Simulation summary

As3Se4 (R-3m) was studied in PET-OMAD-S (machine-learned potential) (remark: doubtful: it includes the strain energy of another functional's geometry), where its ΔHf equals -0.06 eV/atom. Ti8Ru5Ir (P1) was studied in PET-OMat-S (machine-learned potential), where its ΔHf equals -0.67 eV/atom. Within PET-MAD-S 1.6 (machine-learned potential), LaZrSi (P4/nmm) is found to have a ΔHf of -0.68 eV/atom. Ga2Al6As6BiSb (Cm) was studied in PET-MAD-S 1.6 (machine-learned potential), where its ΔHf equals -0.40 eV/atom. Within r2SCAN+SOC, PdPt3Cu4 (Im-3m) is found to have a ΔHf of -0.12 eV/atom. Within PET-OMAD-S (machine-learned potential), ordered Hf0.5Ti0.5In0.5Al0.5 (I4/mmm) is found to have a ΔHf of -0.31 eV/atom. Within AM05, Ag2Ga3Sn3 (C222) (remark: doubtful: it includes the strain energy of another functional's geometry) is found to have a ΔHf of 0.06 eV/atom. NbCr (Pm-3m) was studied in rVV10, where its ΔHf equals 0.04 eV/atom. Within PET-OMat-S (machine-learned potential), ZrNb2CrC4 (R3m) is found to have a ΔHf of -0.42 eV/atom. Within HSE06, W5MoAlNi (Pmm2) is found to have a ΔHf of 0.07 eV/atom. Within PBEsol, Cs3Au2I (P4/mmm) is found to have a ΔHf of -0.67 eV/atom. Mn2Pd3Au6 (C2/m) was studied in optPBE-vdW (remark: doubtful: it includes the strain energy of another functional's geometry), where its ΔHf equals -0.13 eV/atom. MgWSe4 (P2/c) was studied in AM05, where its ΔHf equals -0.41 eV/atom. Within rMS-RPBEl, HfTa2MoC4 (C2/m) (remark: doubtful: it includes the strain energy of another functional's geometry) is found to have a ΔHf of -0.52 eV/atom. Within WC, ordered BaSn0.5Ge0.5O3 (P21) (remark: doubtful: it includes the strain energy of another functional's geometry) is found to have a ΔHf of -2.21 eV/atom. Within PET-MAD-S 1.6 (machine-learned potential), LiRaAgAs2 (I-4m2) is found to have a ΔHf of -0.76 eV/atom. ordered Ba0.5Sr0.5WO4 (I-4m2) was studied in r2SCAN+rVV10 (remark: doubtful: it includes the strain energy of another functional's geometry), where its ΔHf equals -2.84 eV/atom. TiMo2Si5Ge (C2) was studied in r2SCAN-L (remark: doubtful: it includes the strain energy of another functional's geometry), where its ΔHf equals -0.30 eV/atom. Within SCAN, IrSbTe (P213) (remark: doubtful: it includes the strain energy of another functional's geometry) is found to have a ΔHf of -0.50 eV/atom. Within HSE06, Fe5Co (P-3m1) (remark: doubtful: it includes the strain energy of another functional's geometry) is found to have a ΔHf of -0.06 eV/atom. Within HSE06, PbTaNbV2O11 (R3m) is found to have a ΔHf of -2.54 eV/atom. Au6AgSn8 (R-3) was studied in HSE06 (remark: doubtful: it includes the strain energy of another functional's geometry), where its ΔHf equals -0.04 eV/atom. Nb6AlSn (Pm-3) was studied in r2SCAN, where its ΔHf equals -0.22 eV/atom. Y2PdGe (Amm2) was studied in MACE-MPA-0 (machine-learned potential), where its ΔHf equals -0.91 eV/atom.